Simulation summary

Within optB88-vdW//rev-vdW-DF2, Co(CH3C(O)CHC(CH2)O)* → Co* + CH3C(O)CHC(CH2)O* on Co(0001) (remark: this method puts whole depositions too far uphill) is found to have a ΔE of reaction with adsorbates at infinite separation of 0.34 eV. Within optB88-vdW//rev-vdW-DF2, the reaction CH3NHC* → CH2NHC* + H* on Ni(111) (remark: not checked against measurements) is found to have a ΔE of reaction with adsorbates at infinite separation of 0.71 eV. The etch step *RuO2F + *F → RuO2F2(g) (the Ru is an adatom, and takes F from the terrace) on Ru(0001) with 4.0 F per nm² on its terrace (1.01 nm² cell) was studied in r2SCAN+rVV10 (remark: not checked against measurements; a higher saddle may lie on the way; the path was followed in a higher electronic state), where its effective barrier including desorption, defined as the largest rise from any state to a later state equals 5.53 eV. Within r2SCAN + a Boltzmann-Landauer line model, a polycrystalline L12 Al3Sc interconnect line with a 0.5 nm nonconducting liner (trench twice as deep as wide, 295 K, diffuse walls, grains as long as the conductor is wide) (remark: not checked against measurements; some of the line model's inputs missed their lab checks; the comparison may favor copper; the grain boundaries' resistance may depend on the cell) is found to have a ratio of its resistance to that of a Cu line with a 2 nm liner at 10 nm trench width of 1.95, a ratio of its resistance to that of a Cu line with a 2 nm liner at 20 nm trench width of 2.98 and a ratio of its resistance to that of a Cu line with a 2 nm liner at 50 nm trench width of 3.56.